PBE predicts that SnGeSeTe [R3m] (+1% biaxial strain in the (11-20) plane) (remark: doubtful) has a hole mass (harmonic mean over directions) of 0.146 m_e. PBEsol gives La2Sc2PbSi [I4mm, tetragonal] a formation energy of -0.6 eV per atom.